Simulation summary

Sr3Cu2Mg2P4 (No. 164)
functional: OFR2
calculated electronic band gap: 0.3 eV

SrLiSb (No. 187), lattice parameters set to SrLiBi values
functional: DFT (PBEsol)
calculated electronic band gap: 0.3 eV